DFT results

* MFM capacitor at 0 V (ferroelectric: tetragonal P4mm BaTiO3 (001), both electrodes: Ir (001)), 17 cation planes thick, ending in TiO2, fcc Ir strained to fit the film, abrupt single-domain model, at the interface that the polarization points away from: r2SCAN+rVV10 (remark: not checked against measurements) areal density of contacts from the film's O to the electrode's Ir 12.7 per nm², shortest length of contacts from the film's O to the electrode's Ir 2.04 Å, mean length of contacts from the film's O to the electrode's Ir 2.04 Å, areal density of contacts from the film's Ti to the electrode's Ir 25.4 per nm², shortest length of contacts from the film's Ti to the electrode's Ir 2.85 Å, mean length of contacts from the film's Ti to the electrode's Ir 2.85 Å
* ferroelectric orthorhombic (Pca2_1) HfO2(111) sandwiched between short-circuited Ir(111) electrodes, 6 cation planes thick, fcc Ir strained to fit the film, abrupt single-domain model, polarization counted from cubic fluorite, at the interface that the polarization points away from: r2SCAN+rVV10 (remark: not checked against measurements) areal density of contacts from the film's O to the electrode's Ir 6.7 per nm², shortest length of contacts from the film's O to the electrode's Ir 1.98 Å, mean length of contacts from the film's O to the electrode's Ir 2.07 Å, areal density of contacts from the film's Hf to the electrode's Ir 29.0 per nm², shortest length of contacts from the film's Hf to the electrode's Ir 3.00 Å, mean length of contacts from the film's Hf to the electrode's Ir 3.44 Å
* short-circuited capacitor of tetragonal P4mm PbTiO3(001) with Ir-terminated IrAl(001) electrodes, 17 cation planes thick, ending in TiO2, CsCl-type IrAl strained to fit the film, abrupt single-domain model, at the interface that the polarization points toward: r2SCAN+rVV10 (remark: not checked against measurements; the electrode is strained by up to 8.3%) areal density of contacts from the film's O to the electrode's Ir 13.3 per nm², shortest length of contacts from the film's O to the electrode's Ir 2.19 Å, mean length of contacts from the film's O to the electrode's Ir 2.19 Å, areal density of contacts from the film's Ti to the electrode's Ir 26.6 per nm², shortest length of contacts from the film's Ti to the electrode's Ir 2.70 Å, mean length of contacts from the film's Ti to the electrode's Ir 2.70 Å